Q: What does r2SCAN give for MgCdZn₃S₅ (space group R3m, rhombohedral) (under biaxial strain of +1% in the (0001) plane)?
A: The static permittivity is 8.5.

Q: What does PBEsol give for CsTlSe (space group P4/nmm) (remark: doubtful)?
A: The static permittivity is 14.1.

Task: estimate the PBEsol result for Cs₂LiAlCl₆ (space group Fm3̄m, cubic) (0.5 GPa).
Answer: static permittivity 13.0

Task: estimate the r2SCAN result for Si₃N₂O₃ (space group Cmcm, orthorhombic) (remark: doubtful: it relaxed to a cell whose proportions differ from the given one's by over 8%).
Answer: static permittivity 13.3

Task: estimate the r2SCAN result for Ga₂Al₃P₅ (space group Cm, monoclinic).
Answer: static permittivity 10.2

Q: What does PBEsol give for Mg₆Te₅S (space group P31m, trigonal)?
A: The static permittivity is 8.0.

Experimentally, PbWO4 (I41/a) has a static permittivity of 21.4 (ceramic, microwave frequency).
Task: estimate the PBEsol result for scheelite-type PbWO4 (space group I41/a) (started as I41/a).
Answer: static permittivity 22.7

As measured, unstrained C (diamond, Fd-3m) has a static permittivity of 5.68.
Q: What does PBEsol give for C (space group Fd-3m) (+2.4% uniaxial strain along [111], other dimensions held)?
A: The static permittivity is 5.8.